1. pristine monoclinic ZrO2(001), surface O atom (bonded to 3 Zr; 1.7 Å below the surface's top heavy atom; one of 4 alike): r2SCAN+rVV10 (remark: the surface is metastable, as it has a lower form) smallest bonded O–Zr distance 1.97 Å, distance from O to its farthest bonded Zr neighbor 2.23 Å
2. a-InGaZnO4 at a low density of 5.24 g/cm³, O atom (bonded to 2 Ga and 2 Zn; 3.28 Å from the defect) at an O vacancy (charge 0; the missing O was bonded to 1 Ga and 3 Zn; nearest metals Ga at 1.6 Å, Zn at 1.7 Å, Zn at 2.5 Å, Zn at 2.6 Å and Zn at 3.7 Å): r2SCAN (remark: not checked against measurements; a learned potential made the glass; with the core hole its sign may differ) initial-state O 1s core-level shift (CLS) from the mean O binding energy in the defect-free film 0.11 eV, change in the atom's initial-state O 1s binding energy on introducing the defect -0.37 eV
3. GaN(0001), with NH2 on three in four of the top Ga atoms and NH3 on the rest, band of the symmetric N-H stretch of weakly hydrogen-bonded NH2 bonded to Ga (6 modes per cell), 1.0 nm² cell: rev-vdW-DF2 (remark: not checked against measurements; the slab has an unscreened polarization field) infrared intensity per cell for polarization perpendicular to the surface 0.5 km/mol
4. dmbd adsorbed on Ru(10-11), dmbd: 2,3-dimethylbutadiene: RPBE//rev-vdW-DF2 (remark: the same calculation in rev-vdW-DF2 missed its lab check on binding energies) harmonic ΔG_ads at 200 °C, 10 Pa 0.32 eV, harmonic ΔG_ads at 300 °C, 10 Pa 0.62 eV, harmonic ΔG_ads at 400 °C, 10 Pa 0.91 eV
5. a free-standing (112) film of 8 cation layers cut from tetragonal (P42/nmc) Hf0.5Zr0.5O2, indexed on a 3.6 × 3.6 × 5.2 Å cell, Hf and Zr in alternate planes, with 1 × (3 O replaced by 2 N) on each face per 37 Å² cell: PBEsol on r2SCAN+rVV10 geometries (remark: not checked against measurements; it may have no barrier to the lower form; rough, as the bare film leaves this phase; only metastable) formation energy from the clean slab per 2 N substituted for 3 O (NH3 consumed, H2O released, negative if exothermic) 4.355 eV
6. β-Si3N4 (P63/m), P on N's site, on the N site with 3 Si neighbours at a mean 1.74 Å, net spin 1 μB at charge +1 and 0 μB at charge 0, in a metastable form at charge +1: HISS (remark: one charge is never the lowest (negative U); one vibration describes it poorly; such barriers missed their lab check, and real ones can be far lower) Marcus barrier for hole capture in charge state 0 0.01 eV
7. SrHfO3 in its perovskite form, biaxially strained (001) film, ε = +2%, Pnma structure, apc ≤ bpc, single domain, clamped (constant strain), T = 0 K: PBEsol (remark: not checked against measurements) mean static dielectric constant ε0 37.6, static εr perpendicular to the film surface 28.3, εs along a 42.3, b-axis static dielectric constant 42.3, static relative permittivity along the c axis 28.3
8. Σ3 (112)[1-10] symmetric tilt grain boundary (coherent twin) in bcc Mo: LAK + Landauer transport (remark: the same calculation in r2SCAN missed its lab check) AR 0.667 fΩ m², mean electron reflection probability 43.4 %, Landauer conductance divided by cross-sectional area 0.6505 ×10¹⁵ S/m²
9. R3m-structured InGaZnO4 with 7.7×10²⁰ Al atoms per cubic centimeter in place of 6.25% of its Ga atoms, ordered uncharged dopants in a crystal with separate gallium and zinc layers, r2SCAN-optimized lattice of the undoped material, spin-orbit effects ignored: TASK on r2SCAN geometries (remark: the same calculation in HSE06 missed its lab check) calculated ΔEg on doping (host-like band edges) 0.034 eV
10. amorphous SiO2 with 4.1 OH per nm², reaction C8H11O2Si* + H* → C6H6 + C2H6O2Si* at a full inhibitor layer of trimethoxy(phenyl)silane (bound by SiPh(OMe)3 + H* → SiC8H11O2* + CH4O; 2.1 per nm²), 1.45 nm² cell: optB88-vdW//r2SCAN+rVV10 (remark: r2SCAN+rVV10 missed its lab check on layers' densities and losses; one patch of a glass that a learned potential made; the slab has a lower form) ΔE‡ 1.67 eV, energy change of reaction, with the products still adsorbed -0.85 eV, reaction energy ΔE, products fully separated -0.24 eV, ΔE_des (gaseous product) 0.61 eV
11. InAs (indium arsenide), As-site Sb, charge q = 0, n_def = 1×10²⁰ cm⁻³: PBEsol (partly with r2SCAN force constants) + T-matrix and Boltzmann transport (remark: the same calculation in r2SCAN missed its lab check; the host's gap nearly or wholly closes in this functional) κph at room temperature for a 20 nm phonon-boundary scattering length 2.93 W/(m·K), κph at room temperature for a 100 nm phonon-boundary scattering length 5.99 W/(m·K), κph at room temperature for a 1000 nm phonon-boundary scattering length 11.4 W/(m·K)
12. hydroxylated m-HfO2(-111) slab with 2.3 singly coordinated and 2.3 bridge-bonded OH groups per nm² of surface, F atom (bonded to W, and to Hf of the surface; one of 3 alike) of intact adsorbed WF6, 0.76 nm⁻² coverage: r2SCAN on r2SCAN+rVV10 geometries ground-state QTAIM charge of F -0.71 e, Bader charge on F in the core-hole state, including the charge of the hole -0.03 e, increase in the adsorbate's Bader electron population with the core hole (an overestimate of the charge transfer) 0.22, range of initial-state F 1s core-level shifts among like atoms (max − min) 0.29 eV
13. amorphous Si44N62H26 (a model of SiN:H at 20 at.% H concentration), one NO molecule, guest in the most stable position of one cell, its centre 2.2 Å from the nearest atom of the empty glass, nearest guest–host pair N–H at 2.25 Å: PBE0-D3(BJ) on r2SCAN+rVV10 geometries (remark: not checked against measurements; the glass is a bond-switching model; the search can miss sites where the gas takes an electron or reacts) energy of solution from the gas phase (negative if energetically favourable) -0.05 eV
14. the reaction CH3NH* → CH3* + NH* on Ni/Si-terminated NiSi(111): harmonic transition-state theory on optB88-vdW//rev-vdW-DF2 (remark: the same calculation in rev-vdW-DF2 missed its lab check on barriers) lg(k_fwd/s⁻¹) at 200 °C -7.2, lg(k_fwd/s⁻¹) at 300 °C -3.7, lg(k_fwd/s⁻¹) at 400 °C -1.3, log10 kb (s⁻¹ per site, unit coverages) at 300 °C -11.9
15. bare tungsten(110), Mo(CO)6 adsorbed on a full inhibitor layer of acetic acid (bound by AcOH → C2H3O2* + ½ H2; 7.4 per nm²), less one molecule per cell,, surface cell area 1.48 nm², p = 10 Pa: transition-state theory on optB88-vdW//r2SCAN+rVV10 (remark: not checked against measurements; with estimated vibrations) log10 of the equilibrium fractional coverage by the intact molecule at 250 °C, ignoring reactions -8.9
16. Ta segregant at the N-terminated Mo(110)/TiN(111) coincidence interface, one solute per 0.98 nm² of interface, lattice-matched at 14:13 surface cells with a 0.8° twist, mismatch strain of 0.2% and -2.7% taken up by TiN: RPBE (remark: the same calculation in r2SCAN missed its lab check; an idealized interface, with no sites tried inside the TiN; the fracture surfaces are metastable) free-surface minus interface segregation energy per solute atom (Rice-Wang, negative = embrittling), with the solute on the Mo fracture surface 0.50 eV
17. ZnTe (zinc telluride), Te-site Ge: HSE06 (remark: spin-orbit coupling matters here, and is left out) charge-state transition level (+/0) referenced to the VBM 0.32 eV, charge-state transition level (+/0) under the CBM 2.00 eV, charge-state transition level (0/-) referenced to the VBM 0.60 eV, charge-state transition level (0/-) under the CBM 1.72 eV, charge-state transition level (-/2-) referenced to the VBM 1.21 eV, charge-state transition level (-/2-) under the CBM 1.11 eV
18. pristine wurtzite ZnO(10-10), reaction Zn* + HCOOH(g) → Zn(HCOO)* + H* (on O) at a top Zn atom (originally bonded to 3 O), periodic surface cell, 1.34 nm² in area: rev-vdW-DF2//r2SCAN+rVV10 (remark: not checked against measurements) energy of reaction for ligand uptake -2.09 eV
19. clean (111) surface of platinum, surface Pt atom (bonded to H and 9 Pt; level with the adsorbate-free surface's top heavy atom; one of 3 alike) beside the adsorbed product of the step Ru(dmbd)(CO)3 → C9H9O3Ru* + H* (Ru(dmbd)(CO)3 dissociates at a C-H bond of one of the diene's methyls; dmbd = 2,3-dimethylbutadiene), 0.94 nm⁻² coverage: r2SCAN ΔSCF on r2SCAN+rVV10 geometries (remark: its lab check passed, but had no case like this; the program warned about the relaxation's electronic state; the product may have lower forms) binding energy Eb of the platinum 4f7/2 level with respect to the Fermi energy after calibration to one experimental line 70.90 eV, Pt 4f7/2 BE shift from the substrate signal -0.16 eV, ΔBE_initial(Pt 4f7/2) vs. substrate peak -0.39 eV, final-state relaxation term in BE(Pt 4f7/2) − BE(substrate Pt 4f7/2) 0.23 eV
20. amorphous Al2O3 with 7.2×10¹⁴ OH/cm², Mo(C6H6)2 adsorbed on a full inhibitor layer of (dimethylamino)trimethylsilane (bound by SiMe3(NMe2) + H* → SiC3H9* + C2H7N; 2.7 per nm²), 1.11 nm² of surface per supercell: transition-state theory on r2SCAN+rVV10 (remark: not checked against measurements; a structure isn't fully relaxed; one patch of a glass that a learned potential made; the slab has a lower form; with estimated vibrations) Arrhenius desorption activation energy of the intact molecule at 250 °C 0.51 eV, log10 of the attempt frequency for molecular desorption in s⁻¹ at 250 °C 16.4, log10 of the molecular desorption rate constant in s⁻¹ at 150 °C 10.3, log10 of the molecular desorption rate constant in s⁻¹ at 250 °C 11.5, log10 of the molecular desorption rate constant in s⁻¹ at 350 °C 12.3
21. the reaction SiHCl2* → SiHCl* + Cl* on Ni-terminated δ-Ni2Si(100) (axes b < a < c): harmonic transition-state theory on rev-vdW-DF2 (remark: this method missed its lab check on barriers) lg(k_fwd/s⁻¹) at 200 °C 10.5, lg(k_fwd/s⁻¹) at 300 °C 10.9, lg(k_fwd/s⁻¹) at 400 °C 11.2, log10 kb (s⁻¹ per site, unit coverages) at 300 °C 10.0
22. the reaction H2* → 2 H* on Ir(111) precovered with 2.5 (EtCp) per nm², 1.61 nm² cell: RPBE//rev-vdW-DF2 (remark: the saddle is mainly another motion than the bond's breaking; the clean surface's cell may differ in width; the clean surface's value is doubtful) transition-state destabilization relative to the clean surface, both energies referenced to the gas (positive = less stable) 0.62 eV
23. amorphous In-Zn-O with In:Zn = 1:3, O atom (bonded to 2 In and 2 Zn; 3.81 Å from the defect) at an O vacancy holding two H (charge +2; as one H on metal and a hydroxyl; the missing O was bonded to 2 In and 2 Zn; nearest metals Zn at 1.8 Å, Zn at 2.3 Å, In at 2.5 Å, In at 2.6 Å and Zn at 2.8 Å): HSE06 on r2SCAN geometries (remark: such values missed their lab check; a learned potential made the glass) ¹⁷O quadrupole coupling C_Q (eQV_zz/h) 2.15 MHz
24. chlorinated rutile TiO2(110), with 2.6 terminal Cl and 2.6 bridging Cl per nm², surface O atom (bonded to 3 Ti; 2.4 Å below the surface's top heavy atom; one of 12 alike): r2SCAN+rVV10 smallest bonded O–Ti distance 1.95 Å, distance from O to its farthest bonded Ti neighbor 1.99 Å
25. aqueous oxidation of the Si-Si bond of Si(SiH3)(NH2)(OH)-SiH3 (a cluster model of silicon with nitrogen) by peracetic acid, explicit solvation by 3 extra waters, 1 molar etchant, oxidation in more than one elementary step: LC-ωPBE-D3(BJ)/SMD//B3LYP-D4 (remark: this method missed its lab check) Δ‡G at 25 °C (greatest increase from the reactants or any preceding local minimum) 53.3 kJ/mol, log₁₀(k_TST/s⁻¹) per bond (25 °C, [etchant] = 1 M) 3.5
26. Si (silicon), Fe at an interstitial site, under the most favourable growth conditions for the dopant, Δμ_Fe = -0.84 eV relative to the elemental phase: r2SCAN with HSE06 band edges (remark: a lower state may be missing; not converged with the cell's size) defect formation energy of the +2 charge state for EF at the valence band edge 2.15 eV
27. clean α-Fe2O3(01-12) surface, reaction Fe* + AlCl3(g) → [1 Al in Fe's place]* + FeCl3(g) at a top Fe atom (originally bonded to 5 O), periodic surface cell, 1.35 nm² in area: r2SCAN+rVV10 (remark: not checked against measurements) energy change of the conversion reaction -0.48 eV
28. CH3CH(CH2)OH(ads) on Co(0001): optB88-vdW//rev-vdW-DF2 (remark: the same calculation in rev-vdW-DF2 missed its lab check) formation energy taking CH4(g), H2O(g) and H2(g) as reference states 2.07 eV
29. zero-bias junction of w-Al0.75Y0.25N(0001) with N-terminated NbN(111) on both sides, idealized single-domain stack with sharp interfaces, film of 8 cation planes with minority cations ordered in zigzag chains, its in-plane lattice imposed on NbN (NaCl prototype): r2SCAN+rVV10 (remark: not checked against measurements) lower principal epitaxial strain of the electrode on the film (tensile positive) 3.3 %, higher principal epitaxial strain of the electrode on the film (tensile positive) 7.4 %
30. C54 titanium disilicide, Si-site Al: PBEsol (remark: not checked against measurements) algebraically smallest eigenvalue of Pij, the elastic dipole tensor (positive if the crystal expands) 2.2 eV, intermediate eigenvalue of the elastic dipole tensor (positive for lattice expansion) 3.4 eV, maximum eigenvalue of the elastic dipole tensor Pij (positive = expansive) 5.0 eV
31. reaction of the F⁻ anion with the silicon nitride model compound SiF3-NH2 to break the Si–N bond under aqueous conditions, microsolvated by 3 extra waters, 1 mol/L etchant, associative route: DLPNO-CCSD(T)/CBS//B3LYP-D4 plus ωB97M-V/SMD solvation (remark: this method missed its lab check) relative free energy of the product complex (PC) at 25 °C, with the sum of the isolated reactants set to zero -46.0 kJ/mol
32. an O vacancy with added NH near the interface of amorphous SiO2 on amorphous InGaZnO4 (model 2), 0.5 Å into the amorphous InGaZnO4 from interface 1: HSE06 (remark: one site in one model) total spin magnetization in charge state 0 0.00 Bohr magnetons